Task: estimate the BSE on r2SCAN result for NOF (space group P212121) (element: O).
Answer: depth of the O K edge's first peak under the conduction band by the Bethe-Salpeter equation 7.4 eV and linear dichroism of the O K edge 6.09 Mb